- Al(CH$_3$)$_2$_ads + MoOCl$_3$_ads → Al(CH$_3$)$_2$Cl_ads + MoOCl$_2$_ads over Mo(110): harmonic transition-state theory on rev-vdW-DF2 (remark: this method missed its lab check on barriers; further bonds break past the saddle) log10(k$_f$/s⁻¹) at 200 °C, per site at unit coverages 10.9, log10(k$_f$/s⁻¹) at 300 °C, per site at unit coverages 11.1, log10(k$_f$/s⁻¹) at 400 °C, per site at unit coverages 11.3, log10 of the reverse rate coefficient in s⁻¹ per surface site at 300 °C, for unit coverages of the reacting species 12.3
- methylated a-SiO$_2$ (SiOCH model) with 2.8 Si-CH$_3$ and 1.4 OH per nm², reaction Co(CO)3(NO) → Co(CO)2(NO)* + CO, 1.45 nm² surface unit cell, gas-phase pressure of 10 Pa: transition-state theory on optB88-vdW//r²SCAN+rVV10 (remark: r2SCAN+rVV10 missed its lab check on sticking probabilities; one patch of a glass that a learned potential made; the slab may have a lower form) log10(r$_{net}$ / s⁻¹) per site at 150 °C, competing reactions neglected -9.7, log10(r$_{net}$ / s⁻¹) per site at 250 °C, competing reactions neglected -7.8, log10(r$_{net}$ / s⁻¹) per site at 350 °C, competing reactions neglected -6.4, log10(r$_{net}$ / s⁻¹) per site at 450 °C, competing reactions neglected -5.4
- amorphous phase of In-Ga-Zn-O with 1:2:1 cation stoichiometry, O atom (bonded to 1 In and 2 Ga at 1.89 to 2.10 Å), non-defective cell, melt-quench realization 1: HSE06 on r²SCAN geometries (remark: such values missed their lab check; a learned potential made the glass) ¹⁷O C_Q 5.06 MHz
- interstitial H in amorphous In-Ga-Zn-O with an In:Ga:Zn atomic ratio of 4:2:3, independent structural model 5 with 168 atoms: HSE06 + transition-state theory with r²SCAN prefactors (remark: a learned potential made the glass; the activation energy is too high, to judge by measurements; the highest saddle's energy is only estimated) Arrhenius E$_a$ of defect diffusivity D, charge +1, 100–400 °C 1.50 eV, log₁₀(D₀ / cm² s⁻¹) for charge state +1, 100–400 °C 0.0